Calculated properties

## OH-terminated amorphous MoO3 (4.1 groups/nm², a model for natively oxidized Mo) relative to OH-terminated amorphous SiO2 (4.1 groups/nm²), initial uptake of (cyclopentadienyl)tris(dimethylamido)hafnium with no inhibitor, partial pressure of the precursor: 10 Pa
transition-state theory on HSE06-D3(BJ)//r2SCAN+rVV10 (no better than guessing on published processes) results
remark: r2SCAN+rVV10 missed its lab check on sticking probabilities; first steps on ideal surfaces, not a film's selectivity; one patch of a glass that a learned potential made; the slab has a lower form; this approach missed its lab check on selectivity; uptake on oxidised Mo may be too high
lg of the uptake rate on surface-oxidised Mo relative to that on SiO2, at 150 °C: 0.0
lg of the uptake rate on surface-oxidised Mo relative to that on SiO2, at 250 °C: 0.0
lg of the uptake rate on surface-oxidised Mo relative to that on SiO2, at 350 °C: 0.0